[DFT-LDA] tetragonal Ca2RhO4 [I4/mmm]: mean density of states in a window of roughly ±0.2 eV centred on E_F = 0.617 states/eV per atom, maximum spin magnetic moment on a single atom = 0.000 Bohr magnetons, spin polarization around the Fermi energy = -2.50 %
[GGA-PBEsol] Na3NO3Se [R3c]: electron band mass = 0.43 m_0